DFT results

Q: What does DFT (r2SCAN) give for CGe (P6̄m2)?
A: The cell parameter a is 3.220 Å, the c-axis length is 10.82 Å, the mass density is 5.784 g/cm³, the nearest-neighbor distance averaged over all atoms is 1.885 Å, the shortest C–neighbor distance in the first coordination shell is 1.613 Å and the longest center-to-vertex distance in the C coordination polyhedron is 1.980 Å.

Task: estimate the GFN1-xTB (tight binding) result for S₂SeZr₃ (R32).
Answer: polycrystalline transverse sound velocity 2.433 km/s and Debye temperature Θ_D from the average sound velocity 293.9 K

Task: estimate the DFT-PBEsol result for N₅NbTa₃V (P3m1).
Answer: atomic volume 10.2 Å³/atom

Q: What does DFT-PBEsol give for KScTe₂ (R3̄m) (remark: doubtful)?
A: The average electronic part of the relative permittivity is 8.549 and the orientationally averaged refractive index in the long-wavelength limit is 2.924.

Task: estimate the SCAN result for CsNbS2 (P-6m2) (remark: doubtful: it includes the strain energy of another functional's geometry).
Answer: ΔH_f -1.30 eV per atom

Q: What does rVV10 give for Y2In2Se3S3 (Cm)?
A: The directionally averaged hole effective mass (harmonic mean) is 0.560 mₑ, the Hill-averaged shear modulus G_H is 16.96 GPa, the Young's modulus E in the Hill approximation is 44.35 GPa, the maximum zone-centre vibrational frequency of the computational cell is 324.5 1/cm, the mixing energy relative to YInSe₃ and YInS₃ in the P3m1 structure is 4.323 meV/atom and the Poisson's ratio (Voigt–Reuss–Hill average) is 0.307.

Q: What does DFT (r2SCAN) give for AsMg₂P₇ (P1) (remark: without LO-TO splitting)?
A: The ω_max(Γ) is 481 1/cm.

Q: What does GW (G₀W₀@PBE) give for Cd₂MgS₂Te (P3m1) (6 GPa)?
A: The calculated minimum direct energy gap is 0.800 eV.

Task: estimate the HISS+SOC result for CaPbSeO6 (P312) (remark: without LO-TO splitting).
Answer: ω_max(Γ) 743 1/cm

Q: What does DFT (r2SCAN) give for CuIrSrZn (R3m) ([11̄00] axis strained by -1.5%, remaining dimensions unchanged)?
A: The near-Fermi-level density of states (DOS, window half-width ≈ 0.2 eV) is 0.422 states/eV per atom, the average v_F is 5.033 10⁵ m/s, the strain energy is 2.618 meV/atom and the uniaxial tensile stress (negative in compression) is -2.688 GPa.

Q: What does SevenNet-l3i5 (machine-learned potential) give for AuNaSnZn₂ (I4mm) (in the unit cell of SrAuZn₂Sn) (remark: without LO-TO splitting)?
A: The ω_max(Γ) is 134 1/cm.

Task: estimate the hybrid DFT (HSE06) result for LiNa₂S₄Ta (P4̄2m).
Answer: atomic volume 36.4 Å³/atom